First-principles data

1. ordered NiGe0.25Si0.75 (space group Cmc2_1, #36): r²SCAN (remark: doubtful: it includes the strain energy of another functional's geometry) formation energy from the elements -0.42 eV per atom
2. nickel monoaluminide (NiAl) (space group P-6m2, #187): PET-OMat-S (machine-learned potential) formation energy from the elements -0.46 eV per atom [experiment: NiAl (β′, Pm-3m): formation enthalpy -118 kJ/mol, or -0.611 eV/atom (298 K)]
3. Cd8Se3Te5 (space group Pm), Pm order with 33% unlike pairs: LDA formation energy from the elements -0.41 eV per atom
4. Ti2YLaO6 (space group Pm, #6): SCAN (remark: doubtful: it includes the strain energy of another functional's geometry) formation energy from the elements -3.39 eV per atom
5. InSc2YN4 (space group R3m, #160): PBE+D2 (remark: doubtful: it includes the strain energy of another functional's geometry) formation energy from the elements -1.38 eV per atom
6. InSbS2 (space group P-6m2): PET-MAD-S 1.6 (machine-learned potential) formation energy from the elements -0.05 eV per atom
7. ordered InSe0.75S0.25 (space group P3m1, #156): PBE+D3(BJ) formation energy from the elements -0.51 eV per atom
8. Si3Sb4 (space group Fd-3m): MACE-MPA-0 (machine-learned potential) formation energy from the elements 0.32 eV per atom
9. Ta2Li16N8O (space group R-3, #148): PW91 (remark: doubtful: it includes the strain energy of another functional's geometry) formation energy from the elements -0.95 eV per atom
10. SnGe10Si (space group Pm, #6): r²SCAN formation energy from the elements 0.03 eV per atom
11. TiIn3O6 (space group R3): r²SCAN (remark: doubtful: it includes the strain energy of another functional's geometry) formation energy from the elements -2.13 eV per atom
12. Zn3GeO4 (space group Cm, #8): rev-vdW-DF2 formation energy from the elements -1.23 eV per atom
13. ordered AlSb0.75As0.25 (space group P-43m, #215): PET-OMAD-S (machine-learned potential) formation energy from the elements -0.18 eV per atom
14. MoZrLi2O6 (space group R3, #146): PBE formation energy from the elements -2.48 eV per atom
15. Al4Rh (space group R-3m, #166): MACE-MPA-0 (machine-learned potential) formation energy from the elements -0.34 eV per atom
16. Cd3Se2Te (space group P3m1, #156): r²SCAN (remark: doubtful: it includes the strain energy of another functional's geometry) formation energy from the elements -0.67 eV per atom
17. HfGe2SiO8 (space group P3m1, #156): r²SCAN (remark: doubtful: it includes the strain energy of another functional's geometry) formation energy from the elements -2.45 eV per atom
18. rutile hafnium oxide: revPBE (remark: doubtful: it includes the strain energy of another functional's geometry) formation energy from the elements -3.27 eV per atom [experiment: HfO2 (monoclinic, P21/c): formation enthalpy -1144.7 kJ/mol, or -3.9547 eV/atom (298 K)]
19. Ni5Te8 (space group C2/m): PET-OMat-S (machine-learned potential) formation energy from the elements -0.22 eV per atom
20. ordered Si0.5Sn0.5 (space group R3m, #160): PBEsol formation energy from the elements 0.14 eV per atom
21. BiRuSr2O6 (space group P4/mmm, #123): SevenNet-l3i5 (machine-learned potential) formation energy from the elements -1.66 eV per atom
22. VTiTa2C4 (space group P2/m, #10): PET-OMAD-S (machine-learned potential) formation energy from the elements -0.72 eV per atom
23. BaBF4I (space group F-43m, #216): PBE formation energy from the elements -2.84 eV per atom
24. VCo3Li2O8 (space group R-3m, #166): PBEsol formation energy from the elements -1.71 eV per atom
25. Cu3MgO4 (space group P3m1, #156): PBEsol formation energy from the elements -1.01 eV per atom
26. PdNiSn2 (space group Pmn21): PBE (remark: doubtful: it includes the strain energy of another functional's geometry) formation energy from the elements -0.31 eV per atom
27. AlSc2Y2N5 (space group I4/mmm, #139): PBE formation energy from the elements -1.56 eV per atom
28. Ga2TeSe (space group P63mc): LDA formation energy from the elements -0.40 eV per atom
29. Mo3ZrCr4N8 (space group Cm, #8): PET-OMat-S (machine-learned potential) formation energy from the elements -0.60 eV per atom
30. AuSbPCl (space group P3m1): SCAN (remark: doubtful: it includes the strain energy of another functional's geometry) formation energy from the elements -0.04 eV per atom
31. ScBAl2N4 (space group P3m1, #156): PBE (remark: doubtful: it includes the strain energy of another functional's geometry) formation energy from the elements -0.99 eV per atom
32. Al2MgS2Se2 (space group R-3m, #166): LDA (remark: doubtful: it includes the strain energy of another functional's geometry) formation energy from the elements -1.14 eV per atom